First-principles data

splitting of CH3N(CH3)CH2CHN(CH3)CH3* into CH3N(CH3)CHCH2* and N(CH3)2* on the (010) face of NiSi terminated by nickel and silicon (b the shortest axis, c the longest)
functional: r2SCAN+rVV10//rev-vdW-DF2
remark: not checked against measurements
reaction energy at infinite separation of the adsorbed species: -0.97 eV

dissociation of adsorbed H2O into adsorbed OH and H on Rh(100)
functional: optB88-vdW//rev-vdW-DF2
remark: not checked against measurements
reaction energy at infinite separation of the adsorbed species: -0.31 eV